First-principles data

We ran r2SCAN+U+rVV10 on BaY2NiO5 (space group Immm) and found that its crystal density is 6.17 g/cm³ and its energy relative to competing phases is 9 meV per atom. When La₁₀MgTi₇O₃₀ (space group P3, no. 143) is calculated with HSE06 hybrid DFT, the calculated Eg^dir is 3.81 eV and the calculated band-gap energy (incl. SOC) is 3.72 eV. We ran r2SCAN meta-GGA on ScRu₂Si (space group Fm3̄m, no. 225) and found that its E_f is -0.70 eV/atom. We ran the study of doping limits (r2SCAN, against HSE06's band edges) on CuAlSnS₄ (space group Imma, no. 74) and found that its n-type doping limit below the CBM is -0.02 eV and its p-type doping limit above the VBM is 0.62 eV. When a V_S× center in CsLaCdS₃ (space group Cmcm, no. 63) is calculated with HSE06 hybrid DFT, the change in total cell magnetization due to one vacancy is 0.00 Bohr magnetons. When marcasite-type ruthenium diarsenide is calculated with r2SCAN meta-GGA, the magnetization M is 0.00 Bohr magnetons per atom. When Ba₄Bi₃ (space group I4̄3d, no. 220) is calculated with r2SCAN meta-GGA, the shear modulus is 13 GPa and the modulus of elasticity is 34 GPa. We ran r2SCAN, harmonic on aluminum tantalate (space group Cmmm, no. 65) and found that its min. optical phonon freq. at Γ (DFT-r2SCAN, neg. if imag.) is 102 cm⁻¹, its max. phonon frequency at q = 0 (r2SCAN, without NAC) is 859 cm⁻¹, its ω_min at cell-doubling q-points (r2SCAN, negative if imaginary) is -17 cm⁻¹, its largest-magnitude imaginary frequency in the r2SCAN phonon spectrum (shown as negative, 0 if none) is -17 cm⁻¹ and its ω_max (r2SCAN) is 868 cm⁻¹.